{"compound": "Pt3 S2 Se6 V1", "space_group": "Pm, #6", "method": "rVV10", "average volume per atom [Å^3/atom]": 21.1}
{"compound": "Ta8Zn", "space_group": "I4/mmm", "system": "(100) surface, 9.6 Å film", "method": "r2SCAN meta-GGA", "average nearest-neighbor distance [Å]": 2.759, "film thickness t from the outermost nuclear positions [Å]": 7.762, "minimum interatomic distance [Å]": 2.724}
{"compound": "Re1 S1 Te1", "space_group": "P-1, #2", "system": "two-dimensional (2D) nanosheet, 1 layer", "method": "HSE06+D3", "calculated band gap [eV]": 1.68}
{"compound": "Al1 Pd2", "space_group": "I4/mmm, #139", "method": "r²SCAN+rVV10", "formation energy per atom [eV per atom]": -0.80}
{"compound": "Cu3 La4 O4 S4", "space_group": "Fmm2, #42", "method": "HSE06 hybrid DFT", "near-Fermi-level density of states (DOS, window half-width ≈ 0.4 eV) [states/eV per atom]": 0.332}
{"compound": "Fe4 S4 V1", "space_group": "I4/m, #87", "method": "DFT (PBEsol)", "ρ_calc [g cm⁻³]": 5.926, "average nearest-neighbor distance [Å]": 2.211, "unit-cell parameter a [Å]": 8.259, "unit cell dimension c [Å]": 3.308, "mean bond length at the V site for 7-fold coordination [Å]": 2.391, "mean bond length at the Fe site for 7-fold coordination [Å]": 2.370}
{"compound": "F2 O6 P2 Sn1", "space_group": "P-3, #147", "system": "two-dimensional (2D) nanosheet, 2 layers", "method": "HLE17", "E_vac − E_VBM [eV]": 10.84}
{"compound": "NaCl-type PuTe", "system": "(110) face, 6.5 Å film", "method": "r2SCAN meta-GGA", "magnetic moment [μB/atom]": 3.00}
{"compound": "Ag1 Pd1 Zr1", "space_group": "P63/mmc, #194", "system": "(11-20) face, 9.4 Å film", "method": "SCAN+rVV10", "remark": "doubtful: it includes the strain energy of another functional's geometry", "E_surf [J/m^2]": 1.69}
{"compound": "Sc2IrBiO8", "space_group": "Cmmm", "method": "BLYP", "remark": "not the ground state; doubtful: the moment doesn't fit the electron count, so bands are partly filled on this k-mesh", "calculated maximum gap around the Fermi energy [eV]": 0.373, "calculated ε(lowest unoccupied) − ε(highest occupied) [eV]": 0.000}
{"compound": "B2 Mo1 Nb1", "space_group": "Amm2, #38", "system": "Ta_Nb center, 1 in 7", "method": "MACE-MPA-0 (machine-learned potential)", "substitutional energy [eV]": -0.05}
{"compound": "orthorhombic BeSiN2", "system": "In_Si center, 1 in 8", "method": "r2SCAN meta-GGA", "unit-cell parameter a [Å]": 5.048, "lattice parameter b [Å]": 5.793, "unit cell dimension c [Å]": 4.745, "avg. dopant–NN distance (4 neighbors) [Å]": 2.058, "relative variation of the volume per atom [%]": 4.060}
{"compound": "LiNbO2", "space_group": "P63/mmc", "system": "Na substituting for Nb, 1 in 8", "method": "DFT (PBEsol)", "remark": "doubtful: the moment doesn't fit the electron count, so bands are partly filled on this k-mesh", "cell spin magnetic moment [μ_B]": 1.875, "maximum site-projected spin moment [μ_B]": 0.278}
{"compound": "Ag1 Cu3 Ge4 P4 S4", "space_group": "R3m, #160", "method": "DFT (PBEsol)", "B_0 [GPa]": 83}
{"compound": "As2 F12 Zn1", "space_group": "P-1, #2", "system": "O_F center (site 6 of 6), 1 in 36", "method": "rVV10", "substitutional energy [eV]": 3.25}
{"compound": "Al1 Ga1 N1 Sb1", "space_group": "Cc, #9", "system": "(010) face, 7.5 Å film", "method": "DFT-LDA", "remark": "doubtful: it includes the strain energy of another functional's geometry", "E_surf [J/m^2]": 0.80}